DFT results

According to DFT-PBEsol, B2 MnV has a density of states within about 0.2 eV of the Fermi level of 0.356 states/eV per atom, a mean Fermi velocity of 5.128 10⁵ m/s, a shear modulus (Hill average) of 129.7 GPa, a Young's modulus (Hill average) of 334.6 GPa, an elastic constant C11 of 534.1 GPa and an elastic constant C12 of 131.2 GPa.
At the DFT-PBEsol level, Fe₄V (Fmmm) shows a density of states within about 0.2 eV of the Fermi level of 0.841 states/eV per atom, a spin polarisation near the Fermi level of 33.38 % and a largest spin moment on one atom of 2.248 μB.
According to DFT-PBEsol, TaNb3P4 (P3m1) (remark: doubtful) has a density of states within about 0.2 eV of the Fermi level of 0.414 states/eV per atom.
At the DFT-PBEsol level, La2ZnNbO6 (P4/mmm) shows a density of states within about 0.2 eV of the Fermi level of 0.378 states/eV per atom.